First-principles data

Calculations on an O vacancy near the o-HfO2(100)/a-Al2O3 interface (at a depth of 1.9 Å in amorphous Al2O3 from interface 2, 3-fold coordinated by Al) with hybrid DFT (HSE06) (remark: one site in one model; a metastable level; not converged with the cell's size; a lower structure may be missing; this method missed its lab check) yield a transition level above valence band of orthorhombic HfO2 (+2/+1) of 4.48 eV, a transition level below conduction band of orthorhombic HfO2 (+2/+1) of 1.55 eV, a transition level above valence band of amorphous Al2O3 (+2/+1) of 4.04 eV and a transition level below conduction band of amorphous Al2O3 (+2/+1) of 1.40 eV.